Relaxed structures from a DFT study of interstitial Na at the perfect basal screw dislocation in ZnO (P63mc)

They can include metastable forms and reference structures, such as a clean host or a free molecule. Learned potentials proposed many of the starting structures, and made any amorphous part.

The defect in the dipole's cell (NaO288Zn288, charge +1), relaxed in r2SCAN:
577
Lattice="16.8602 -15.5683 1.6174 16.7856 15.5684 -1.618 0 0 12.941" pbc="T T T"
O 23.571 7.57 -0.695
Zn 10.486 8.1 -0.647
O 12.351 7.482 -0.463
Zn 21.681 8.154 -0.478
O 21.718 10.113 -0.467
Zn 12.358 10.686 -0.477
O 21.715 4.887 -0.365
Zn 12.357 5.506 -0.391
O 17.978 7.477 -0.38
Zn 16.107 8.097 -0.375
O 16.114 10.072 -0.384
Zn 17.981 10.695 -0.379
O 16.106 4.883 -0.294
Zn 17.969 5.503 -0.285
O 17.976 12.669 -0.304
Zn 16.107 13.283 -0.298
O 12.331 2.288 -0.177
Zn 21.764 2.909 -0.16
Zn 25.077 3.594 -0.19
O 17.956 2.283 -0.108
Zn 16.091 2.911 -0.113
O 16.126 -0.304 0.142
Zn 17.991 0.316 0.146
O 21.75 -0.294 0.197
Zn 12.378 0.329 0.202
O 3.938 2.29 0.205
O 26.46 2.297 0.214
Zn 30.156 2.901 0.152
O 17.986 -2.897 0.315
Zn 16.118 -2.275 0.304
Zn 23.585 0.306 0.27
O 12.385 -2.89 0.386
Zn 21.732 -2.282 0.41
O 10.534 -0.287 0.418
Zn 7.712 2.874 0.459
O 23.611 -2.85 0.625
Zn 10.529 -2.248 0.585
O 7.713 4.851 0.588
O 10.529 -5.461 0.665
Zn 23.614 -4.842 0.665
Zn 26.518 5.666 0.652
O 27.35 -5.486 0.951
Zn 6.799 -4.837 0.968
O 6.793 -2.863 1.01
Zn 27.355 -2.268 1.035
O 24.599 5.034 0.954
Zn 9.546 5.486 1.009
O 9.542 7.466 0.968
Zn 24.514 8.126 0.962
O 20.782 7.483 1.138
O 13.303 10.072 1.135
O 29.207 -2.902 1.234
Zn 4.928 -2.265 1.224
O 27.348 -0.283 1.189
O 13.3 4.885 1.226
O 15.166 7.479 1.241
Zn 13.297 8.095 1.153
Zn 18.909 8.103 1.241
O 18.919 10.076 1.239
Zn 15.171 10.688 1.233
Zn 20.78 10.711 1.164
Zn 6.782 0.363 1.29
O 9.483 2.258 1.258
O 18.909 4.879 1.332
Zn 15.165 5.504 1.323
Zn 20.762 5.511 1.259
O 15.164 12.664 1.316
Zn 18.91 13.296 1.316
O 4.94 -0.292 1.431
Zn 29.219 0.298 1.404
O 20.773 2.285 1.438
Zn 13.279 2.917 1.44
O 32.971 -0.312 1.48
Zn 1.191 0.318 1.49
O 15.142 2.29 1.498
Zn 18.9 2.903 1.502
O 15.22 -13.296 1.73
Zn 18.941 -12.654 1.744
O 13.324 -0.296 1.823
O 18.944 -0.301 1.759
Zn 15.186 0.323 1.756
Zn 20.814 0.329 1.832
Na 24.687 2.209 1.823
O 29.208 2.264 1.766
Zn 4.88 2.922 1.825
O 18.944 -10.681 1.911
Zn 15.213 -10.068 1.909
O 15.184 -2.9 1.923
Zn 18.928 -2.276 1.93
Zn 27.395 2.915 1.942
O 13.337 -10.7 1.995
Zn 20.81 -10.055 2
O 15.188 -8.097 1.995
Zn 18.934 -7.476 2.002
O 18.93 -5.502 2.003
Zn 15.193 -4.871 2.006
O 20.786 -2.924 2.008
Zn 13.322 -2.263 2.002
O 24.575 -0.188 2.028
Zn 9.547 0.347 2.025
O 20.805 -8.08 2.101
Zn 13.328 -7.465 2.078
O 13.324 -5.497 2.099
Zn 20.799 -4.898 2.086
O 6.71 2.261 2.052
O 9.573 -2.876 2.204
Zn 24.544 -2.199 2.238
O 27.355 4.868 2.219
Zn 6.76 5.481 2.209
O 9.612 -7.989 2.264
Zn 24.551 -7.469 2.298
O 24.555 -5.485 2.276
Zn 9.59 -4.848 2.292
O 7.734 -5.472 2.589
Zn 26.402 -4.846 2.564
O 26.38 -2.855 2.65
Zn 7.743 -2.235 2.637
O 10.504 4.868 2.626
Zn 23.586 5.441 2.647
O 23.584 7.429 2.554
Zn 10.486 8.096 2.58
O 3.992 -2.886 2.842
Zn 12.358 5.505 2.843
O 12.351 7.481 2.77
Zn 21.727 8.09 2.761
O 16.111 10.072 2.849
O 21.729 10.067 2.769
Zn 12.359 10.679 2.756
Zn 30.158 -2.29 2.854
O 7.79 -0.265 2.868
Zn 26.4 0.261 2.868
Zn 10.479 2.907 2.874
O 16.102 4.883 2.94
O 21.718 4.88 2.864
Zn 17.966 5.504 2.948
O 17.975 7.478 2.855
Zn 16.105 8.097 2.859
Zn 17.978 10.694 2.859
O 17.976 12.668 2.931
Zn 16.107 13.282 2.935
O 30.157 -0.316 3.022
O 2.134 -0.301 3.103
Zn 3.996 0.339 3.056
Zn 32.026 0.302 3.097
O 12.331 2.287 3.055
O 17.943 2.285 3.113
Zn 16.078 2.911 3.115
Zn 21.565 2.915 3.141
O 23.26 2.107 3.324
O 18.008 -13.284 3.362
Zn 16.148 -12.667 3.352
O 16.125 -0.304 3.374
Zn 12.376 0.327 3.436
Zn 17.994 0.316 3.374
O 3.939 2.289 3.441
Zn 30.138 2.893 3.401
O 16.137 -10.695 3.528
Zn 18.007 -10.068 3.529
O 17.988 -2.905 3.544
Zn 16.122 -2.275 3.539
O 21.67 -0.391 3.456
O 26.283 2.246 3.486
O 21.751 -10.675 3.617
Zn 12.446 -10.061 3.632
O 17.994 -8.095 3.62
Zn 16.129 -7.472 3.612
O 16.125 -5.499 3.624
Zn 17.995 -4.878 3.619
O 12.384 -2.893 3.62
Zn 21.704 -2.345 3.647
O 12.39 -8.094 3.7
Zn 21.752 -7.474 3.719
O 21.751 -5.493 3.71
Zn 12.4 -4.859 3.718
O 10.533 -0.293 3.652
Zn 23.509 0.237 3.724
Zn 7.714 2.874 3.694
Zn 10.527 -2.256 3.821
O 7.713 4.851 3.823
Zn 26.376 5.478 3.844
O 23.61 -8.106 3.914
Zn 10.55 -7.422 3.92
O 10.53 -5.463 3.921
Zn 23.611 -4.86 3.892
O 23.601 -2.873 3.851
O 27.35 -5.489 4.171
Zn 6.796 -4.842 4.21
O 6.792 -2.87 4.248
Zn 9.547 5.483 4.243
O 9.545 7.465 4.201
Zn 24.513 8.087 4.174
Zn 27.356 -2.296 4.286
O 24.547 4.827 4.277
O 20.783 7.473 4.378
Zn 13.298 8.091 4.388
O 13.304 10.068 4.37
Zn 20.786 10.693 4.388
O 29.215 -2.912 4.467
Zn 4.93 -2.263 4.462
O 27.367 -0.32 4.458
Zn 6.784 0.364 4.524
O 9.485 2.256 4.492
O 13.299 4.883 4.46
Zn 20.772 5.502 4.494
O 15.167 7.479 4.476
Zn 18.913 8.097 4.473
O 18.92 10.071 4.473
Zn 15.172 10.685 4.469
Zn 29.22 0.3 4.647
Zn 24.458 2.872 4.58
O 18.904 4.89 4.569
Zn 15.165 5.504 4.558
O 15.17 12.66 4.55
Zn 18.915 13.289 4.55
O 4.942 -0.292 4.667
O 32.972 -0.313 4.709
Zn 1.193 0.315 4.724
O 15.137 2.289 4.733
Zn 13.274 2.915 4.674
O 20.63 2.258 4.755
Zn 18.805 2.92 4.767
O 15.206 -13.297 4.968
Zn 18.942 -12.656 4.981
O 18.899 -0.324 5.006
Zn 15.183 0.32 4.989
O 29.148 2.266 4.996
O 18.943 -10.683 5.148
O 13.321 -0.3 5.058
Zn 20.762 0.308 5.059
Zn 4.882 2.921 5.06
Zn 27.287 2.876 5.114
O 13.35 -10.708 5.245
Zn 15.218 -10.071 5.152
Zn 20.81 -10.06 5.235
O 15.194 -8.1 5.232
Zn 18.932 -7.478 5.238
O 18.925 -5.504 5.239
Zn 15.193 -4.874 5.241
O 15.182 -2.903 5.156
Zn 13.319 -2.268 5.239
Zn 18.915 -2.293 5.169
O 20.803 -8.086 5.336
Zn 13.335 -7.471 5.323
O 13.325 -5.501 5.337
Zn 20.796 -4.905 5.333
O 20.777 -2.931 5.277
O 24.608 -0.33 5.304
Zn 9.546 0.344 5.259
O 6.712 2.262 5.287
O 9.569 -2.878 5.443
O 27.33 4.833 5.447
Zn 6.761 5.478 5.446
O 9.584 -8.117 5.496
Zn 24.549 -7.482 5.531
O 24.551 -5.498 5.509
Zn 9.58 -4.847 5.537
Zn 24.556 -2.301 5.484
O 7.733 -5.506 5.819
Zn 26.41 -4.891 5.804
O 23.582 7.446 5.797
Zn 10.489 8.081 5.82
O 26.398 -2.912 5.894
Zn 7.74 -2.235 5.873
O 10.503 4.867 5.862
Zn 23.579 5.477 5.898
O 12.356 7.475 6.007
Zn 21.72 8.094 5.996
O 21.728 10.068 6.006
Zn 12.362 10.676 5.99
O 3.996 -2.9 6.074
Zn 30.164 -2.293 6.084
O 7.789 -0.266 6.103
Zn 26.36 0.299 6.079
Zn 10.479 2.905 6.11
O 21.725 4.863 6.105
Zn 12.359 5.5 6.079
O 17.978 7.481 6.094
Zn 16.106 8.096 6.094
O 16.113 10.071 6.084
Zn 17.982 10.69 6.093
O 23.478 2.21 6.188
O 16.101 4.887 6.178
Zn 17.967 5.509 6.191
O 17.98 12.664 6.166
Zn 16.112 13.28 6.167
O 2.138 -0.307 6.336
O 30.174 -0.319 6.25
Zn 3.998 0.338 6.292
Zn 32.037 0.306 6.329
O 12.332 2.287 6.293
Zn 21.65 2.88 6.308
O 17.898 2.279 6.385
Zn 16.045 2.916 6.365
O 18.006 -13.287 6.598
Zn 16.146 -12.667 6.584
O 16.104 -0.31 6.615
Zn 17.968 0.312 6.617
Zn 30.117 2.897 6.602
O 21.733 -0.329 6.682
Zn 12.376 0.327 6.671
O 3.942 2.288 6.676
O 16.144 -10.697 6.768
Zn 18.01 -10.066 6.768
O 17.977 -2.91 6.788
Zn 16.112 -2.28 6.776
O 26.3 2.243 6.754
O 21.752 -10.675 6.854
Zn 12.399 -10.078 6.854
O 12.381 -8.107 6.932
O 17.997 -8.093 6.86
Zn 16.131 -7.473 6.851
O 16.122 -5.502 6.861
Zn 17.991 -4.882 6.857
O 12.38 -2.905 6.855
Zn 21.727 -2.302 6.878
O 10.532 -0.293 6.887
Zn 23.574 0.315 6.869
Zn 7.713 2.874 6.931
Zn 21.75 -7.488 6.956
O 21.745 -5.51 6.95
Zn 12.385 -4.875 6.951
Zn 10.521 -7.474 7.12
O 10.521 -5.503 7.148
Zn 23.605 -4.891 7.132
O 23.591 -2.911 7.099
Zn 10.528 -2.254 7.055
O 7.712 4.852 7.062
Zn 26.387 5.475 7.063
O 23.613 -8.109 7.153
O 27.358 -5.507 7.416
Zn 6.799 -4.858 7.438
O 9.547 7.46 7.441
Zn 24.517 8.088 7.414
O 6.794 -2.882 7.482
Zn 27.367 -2.292 7.504
O 24.553 4.843 7.536
Zn 9.547 5.479 7.482
Zn 24.557 2.874 7.629
O 20.79 7.465 7.618
Zn 13.298 8.092 7.625
O 13.306 10.068 7.607
Zn 20.786 10.696 7.623
O 29.223 -2.916 7.7
Zn 4.932 -2.272 7.695
O 27.384 -0.318 7.657
O 9.486 2.259 7.729
O 13.299 4.883 7.698
Zn 20.783 5.492 7.723
O 15.168 7.479 7.712
Zn 18.919 8.095 7.711
O 18.922 10.069 7.71
Zn 15.175 10.684 7.704
Zn 6.781 0.363 7.76
O 18.917 4.883 7.805
Zn 15.163 5.506 7.798
O 15.177 12.659 7.785
Zn 18.913 13.291 7.786
O 4.942 -0.299 7.902
O 32.981 -0.314 7.939
Zn 29.234 0.295 7.871
O 20.699 2.266 7.93
Zn 13.269 2.916 7.918
Zn 1.2 0.316 7.956
O 15.13 2.288 7.989
Zn 18.851 2.909 7.981
O 15.193 -13.292 8.195
Zn 18.946 -12.654 8.212
O 18.914 -0.317 8.234
Zn 15.174 0.318 8.231
O 29.181 2.262 8.229
O 13.314 -0.305 8.295
Zn 20.773 0.311 8.278
Zn 4.881 2.923 8.297
Zn 27.34 2.887 8.331
O 18.946 -10.683 8.385
Zn 15.204 -10.071 8.381
O 15.179 -2.905 8.396
Zn 18.917 -2.29 8.4
O 13.336 -10.707 8.469
Zn 20.812 -10.059 8.474
O 15.188 -8.099 8.467
Zn 13.325 -7.475 8.548
Zn 18.936 -7.473 8.476
O 18.93 -5.498 8.477
Zn 15.187 -4.877 8.477
O 20.784 -2.913 8.499
Zn 13.315 -2.273 8.472
O 24.636 -0.329 8.485
Zn 9.546 0.349 8.493
O 6.711 2.26 8.523
O 20.804 -8.086 8.578
O 13.32 -5.505 8.57
Zn 20.799 -4.89 8.562
O 9.582 -8.123 8.736
O 9.572 -2.888 8.675
Zn 24.57 -2.309 8.693
O 27.332 4.837 8.686
Zn 6.761 5.485 8.684
Zn 24.553 -7.483 8.771
O 24.558 -5.499 8.752
Zn 9.584 -4.859 8.761
Zn 26.417 -4.886 9.037
O 23.591 7.434 9.045
O 7.734 -5.507 9.057
O 26.41 -2.904 9.123
Zn 7.745 -2.235 9.102
O 10.504 4.868 9.101
Zn 23.59 5.471 9.14
Zn 10.489 8.088 9.057
O 23.443 2.145 9.176
O 12.356 7.479 9.244
Zn 21.726 8.096 9.233
O 21.731 10.069 9.24
Zn 12.365 10.679 9.227
O 3.995 -2.899 9.309
Zn 30.171 -2.299 9.315
O 7.79 -0.267 9.336
Zn 26.398 0.274 9.276
Zn 12.359 5.503 9.317
O 17.977 7.476 9.326
Zn 16.106 8.096 9.33
O 16.112 10.071 9.322
Zn 17.979 10.693 9.326
Zn 10.476 2.908 9.351
O 16.104 4.881 9.412
O 21.743 4.867 9.353
Zn 17.967 5.503 9.42
O 17.977 12.667 9.402
Zn 16.108 13.281 9.406
O 30.187 -0.325 9.476
Zn 3.996 0.34 9.525
O 12.329 2.288 9.534
Zn 21.646 2.893 9.521
O 2.135 -0.306 9.574
Zn 32.05 0.303 9.56
O 17.948 2.284 9.616
Zn 16.082 2.909 9.599
O 18.011 -13.287 9.826
Zn 16.153 -12.663 9.8
O 16.117 -0.306 9.849
Zn 17.98 0.314 9.848
Zn 30.17 2.905 9.814
O 21.723 -0.328 9.911
Zn 12.376 0.33 9.909
O 3.938 2.29 9.91
O 16.14 -10.693 9.997
Zn 18.007 -10.062 10
O 17.984 -2.902 10.024
Zn 16.116 -2.278 10.01
Zn 23.571 0.237 10.024
O 26.347 2.227 9.967
O 21.754 -10.674 10.091
Zn 12.406 -10.072 10.084
O 17.996 -8.09 10.095
Zn 16.129 -7.471 10.083
O 16.125 -5.499 10.095
Zn 17.993 -4.876 10.094
O 12.38 -2.905 10.092
Zn 21.723 -2.309 10.11
O 10.532 -0.288 10.12
O 12.382 -8.103 10.168
Zn 21.751 -7.472 10.193
O 21.749 -5.491 10.183
Zn 12.388 -4.874 10.185
Zn 7.712 2.877 10.167
Zn 10.526 -7.47 10.345
O 23.601 -2.884 10.327
Zn 10.53 -2.248 10.282
O 7.714 4.854 10.296
Zn 26.392 5.49 10.293
O 23.611 -8.101 10.393
O 10.523 -5.501 10.381
Zn 23.61 -4.872 10.367
Zn 24.533 2.751 10.571
Zn 24.534 8.153 10.624
O 27.358 -5.499 10.655
Zn 6.795 -4.836 10.663
O 6.792 -2.866 10.713
Zn 27.373 -2.287 10.737
Zn 9.546 5.488 10.717
O 9.544 7.469 10.677
O 24.567 4.751 10.839
O 20.782 7.474 10.848
O 13.303 10.073 10.847
Zn 20.78 10.714 10.847
O 29.227 -2.91 10.935
Zn 4.929 -2.259 10.926
O 27.397 -0.307 10.886
O 13.302 4.884 10.934
O 15.167 7.479 10.948
Zn 13.298 8.095 10.862
Zn 18.908 8.101 10.942
O 18.921 10.074 10.943
Zn 15.173 10.685 10.941
Zn 6.783 0.366 10.993
O 9.482 2.258 10.966
O 18.909 4.876 11.037
Zn 15.166 5.504 11.031
Zn 20.758 5.502 10.95
O 15.17 12.661 11.023
Zn 18.909 13.297 11.021
O 4.941 -0.29 11.136
Zn 29.26 0.279 11.1
O 32.974 -0.313 11.184
Zn 1.195 0.318 11.193
O 15.143 2.289 11.215
O 20.777 2.287 11.18
Zn 13.281 2.916 11.151
Zn 18.902 2.903 11.223
O 15.23 -13.296 11.422
Zn 18.941 -12.653 11.447
O 29.267 2.25 11.446
O 13.322 -0.299 11.529
O 18.929 -0.306 11.467
Zn 15.183 0.321 11.466
Zn 20.781 0.327 11.517
Zn 4.878 2.923 11.53
Zn 27.464 2.878 11.501
O 18.945 -10.681 11.617
Zn 15.21 -10.068 11.615
O 15.182 -2.901 11.63
Zn 18.923 -2.281 11.637
O 13.337 -10.702 11.702
Zn 20.81 -10.054 11.707
O 15.191 -8.097 11.702
Zn 18.936 -7.468 11.71
O 18.935 -5.492 11.712
Zn 15.192 -4.872 11.711
O 20.793 -2.899 11.739
Zn 13.319 -2.267 11.704
O 24.637 -0.29 11.682
Zn 9.547 0.347 11.731
O 20.804 -8.08 11.811
Zn 13.331 -7.47 11.781
O 13.324 -5.501 11.805
Zn 20.803 -4.88 11.801
O 6.708 2.263 11.757
O 9.574 -2.861 11.906
Zn 24.572 -2.282 11.928
O 27.312 4.844 11.925
Zn 6.76 5.484 11.917
O 9.58 -8.118 11.97
Zn 24.551 -7.467 12.008
O 24.556 -5.481 11.989
Zn 9.594 -4.825 11.986
O 7.742 -5.458 12.283
Zn 26.415 -4.871 12.272
Zn 7.74 -2.231 12.339
O 10.504 4.869 12.333
Zn 23.468 5.659 12.333
O 26.407 -2.885 12.352
O 3.992 -2.884 12.54
Zn 26.408 0.313 12.492
O 23.628 2.28 12.506
Zn 30.164 -2.298 12.561
O 7.789 -0.262 12.572
Zn 10.479 2.908 12.583
O 30.17 -0.323 12.734
O 2.133 -0.301 12.81
Zn 3.995 0.34 12.762
Zn 32.037 0.303 12.804
Zn 16.151 -12.666 13.049
O 18.011 -13.285 13.065
O 16.139 -10.695 13.232
Zn 18.008 -10.064 13.234
O 21.752 -10.673 13.323
Zn 12.413 -10.068 13.319
O 17.995 -8.092 13.326
Zn 16.13 -7.469 13.319
O 16.126 -5.496 13.33
Zn 17.995 -4.871 13.328
O 12.382 -8.101 13.4
Zn 21.756 -7.471 13.424
O 21.761 -5.49 13.413
Zn 12.4 -4.856 13.42
O 23.613 -8.103 13.624
Zn 10.543 -7.418 13.556
